Sb-doped 2H-WS₂ (P63/mmc) with 2.08% of S sites substituted (7.7×10²⁰ cm⁻³), bulk layered crystal, periodic array of neutral dopants, at the undoped r2SCAN+rVV10 lattice; r²SCAN on r²SCAN+rVV10 geometries (remark: not checked against measurements); difference in Fermi level depth in the valence band (with SOC minus without, undoped host, rigid bands, equal hole count) -0.001 eV
Se-site-doped ZnSe (F-43m) with 6.9×10²⁰ As atoms per cm³ (3.12% of that sublattice), periodic array of neutral dopants, at the undoped r2SCAN lattice; r2SCAN meta-GGA (remark: not checked against measurements); difference in Fermi level depth in the valence band (with SOC minus without, undoped host, rigid bands, equal hole count) 0.086 eV
Sb-site-doped InSb (F-43m) with 9.0×10²⁰ Te atoms per cm³ (6.25% of that sublattice), periodic array of neutral dopants, at the undoped r2SCAN+rVV10 lattice; r2SCAN meta-GGA (remark: not checked against measurements); SOC-induced change in EF − E_CBM (undoped host, rigid-band approximation, same electron concentration) -0.127 eV